Calculated properties

- surface decomposition of CH₃NH* to CH₃N* + H* on the Si termination of Mo₃Si(110): r²SCAN+rVV10//rev-vdW-DF2 (remark: not checked against measurements) reaction energy E_rxn, non-interacting separate adsorbates 0.39 eV
- the aqueous equilibrium [AlF3(H2O)3] ⇌ [AlF3(OH)(H2O)]⁻ + H2O + H⁺: PBE0-D3(BJ)/SMD//B3LYP-D4 with 12 explicit outer waters (remark: the same calculation in ωB97M-V/SMD missed its lab check; the method's mean absolute error on like measurements is 2.2 log units) pKa value at 25 °C 5.9